| Compound | Symmetry | System | Method | Computed band gap [eV] |
|---|---|---|---|---|
| rhombohedral InScZnO4 | R3m | +1.5% uniaxial deformation along [1-100] | HSE06 hybrid DFT | 3.43 |